Computed values

Calculations on C trapped at a vacancy of B in TiB2 in P6/mmm (C next to 3 B) with r2SCAN yield a shortest carbon-boron distance of 1.70 Å and an off-center displacement of C from the vacancy at the nearest ideal B site of 0.00 Å.